Simulation summary

scandium indium gallium nitride Sc₂In₂GaN₅ (Immm, No. 71), (010) facet, 4.6 Å film | SevenNet-l3i5 (machine-learned potential) | surface formation energy: 0.75 J/m2
calcium zinc arsenide CaZnAs (C2/m, No. 12), (010) facet, 10.5 Å film | DFT (LDA) (remark: doubtful: it includes the strain energy of another functional's geometry) | surface formation energy: 0.81 J/m2
intermetallic RhPtNiAl₃(110) slab (P4mm, No. 99), 4.1 Å film | SevenNet-0 (machine-learned potential) | surface formation energy: 1.39 J/m2
intermetallic Ag₃Cu₂(112̄0) slab (R3̄m, No. 166), 11.1 Å film | r2SCAN+D4 | surface formation energy: 1.33 J/m2
AsIn₃Sb₂(100) slab (Cmc2₁, No. 36), 8.7 Å film | WC (remark: doubtful: it includes the strain energy of another functional's geometry) | surface formation energy: 0.49 J/m2
F₆Li₂Te(101̄1) slab (P3̄1m, No. 162), 9.6 Å film | HSEsol (remark: doubtful: it includes the strain energy of another functional's geometry) | surface formation energy: 0.19 J/m2
Br₂INa(112̄0) slab (P6₃/mmc, No. 194), 9.2 Å film | hybrid DFT (HSE06) | surface formation energy: 0.08 J/m2
bismuth indium gallium sulfide BiIn₂GaS₆ (P2₁/m, No. 11), (010) facet, 7.6 Å film | DFT (r2SCAN) | surface formation energy: 0.35 J/m2
intermetallic Co₃PtNi₂(001) slab (I4₁/amd, No. 141), 15.8 Å film | SOGGA (remark: doubtful: it includes the strain energy of another functional's geometry) | surface formation energy: 2.99 J/m2
Mg4RhPd2Au (R-3m), (11-20) surface, 8.9 Å film | DFT (PBEsol) | surface formation energy: 1.26 J/m2
TiVAs (P4/nmm), (100) surface, 8.9 Å film | DFT (PBEsol) | surface formation energy: 2.23 J/m2
Hf3Cu4Si2 (P-62m), (10-10) surface, 21.6 Å film | r2SCAN+SOC (remark: doubtful: it includes the strain energy of another functional's geometry) | surface formation energy: 2.37 J/m2
intermetallic VPd₅(010) slab (Cmmm, No. 65), 5.7 Å film | MEAM (force field) | surface formation energy: 1.77 J/m2
magnesium hafnium antimonide MgHfSb (P4/nmm, No. 129), (001) facet, 7.3 Å film | HSE12 (remark: doubtful: it includes the strain energy of another functional's geometry) | surface formation energy: 0.61 J/m2
intermetallic Co₃PdNi₂(101) slab (P4/mmm, No. 123), 7.3 Å film | DFT (PBEsol) | surface formation energy: 2.49 J/m2
intermetallic FeIr₅(010) slab (Cm, No. 8), 5.4 Å film | hybrid DFT (HSE06) (remark: doubtful: it includes the strain energy of another functional's geometry) | surface formation energy: 3.09 J/m2
chromium indium chloride Cr₂InCl₆ (P3̄1m, No. 162), (112̄0) facet, 12.4 Å film | DFT (r2SCAN) | surface formation energy: 0.10 J/m2
Ta5W4Pd (P4/mmm), (110) surface, 9.1 Å film | hybrid DFT (HSE06) (remark: doubtful: it includes the strain energy of another functional's geometry) | surface formation energy: 2.93 J/m2
aluminum hafnium niobium oxide AlHfNbO₆ (P4₂nm, No. 102), (100) facet, 9.3 Å film | DFT (r2SCAN) | surface formation energy: 1.30 J/m2
scandium tantalum niobium carbide Sc₃TaNb₂C₆ (C2/m, No. 12), (010) facet, 9.5 Å film | DFT (r2SCAN) | surface formation energy: 3.07 J/m2
Ba7Sr4Ca (P-3m1), (10-10) surface, 17.5 Å film | hybrid DFT (HSE06) (remark: doubtful: it includes the strain energy of another functional's geometry) | surface formation energy: 0.36 J/m2
In4GaTe5 (Immm), (001) surface, 10.8 Å film | DFT (PBEsol) | surface formation energy: 0.39 J/m2
corundum-type In₂O₃(0001) slab, 7.3 Å film | SevenNet-l3i5 (machine-learned potential) | surface formation energy: 0.93 J/m2
tantalum niobium molybdenum phosphide TaNbMoP₃ (Cm, No. 8), (010) facet, 4.9 Å film | AM05 (remark: doubtful: it includes the strain energy of another functional's geometry) | surface formation energy: 2.48 J/m2